## free-standing (100) slab of tetragonal (P42/nmc) HfO2 with 8 cation layers, 1 adsorbed HCl per face per 37 Å² surface unit cell, indices based on a 3.6 × 3.6 × 5.2 Å unit cell
one-shot HSE06 on r²SCAN+rVV10 orbitals and geometries results
remark: not checked against measurements; rough, as the bare film leaves this phase
ΔE per adsorbed HCl with respect to the clean film (negative when adsorption is favored): -1.639 eV

## a free-standing (001) film of 6 cation layers cut from tetragonal (P42/nmc) Hf0.5Zr0.5O2, indexed on a 3.6 × 3.6 × 5.2 Å cell, Hf and Zr in alternate planes, with 3 H2O taken up on each face per 26 Å² cell
HSE06 on r²SCAN+rVV10 geometries results
remark: the same calculation in r2SCAN+rVV10 missed its lab check; the film left that phase as it relaxed, and what it became depends on the search
ΔE per adsorbed H2O with respect to the clean film (negative when adsorption is favored): -0.935 eV

## a free-standing (101) film of 12 cation layers cut from polar orthorhombic (Pca21) ZrO2, polar axis c, with 1 × (OH⁻ added on the positive face and H⁺ added on the negative face) per 37 Å² cell
one-shot HSE06 on r²SCAN+rVV10 orbitals and geometries results
remark: not checked against measurements; rough, as the bare film leaves this phase
adsorption energy ΔE_ads of H2O on the bare slab, normalized per pair of surface charges added (negative if stabilizing): -2.640 eV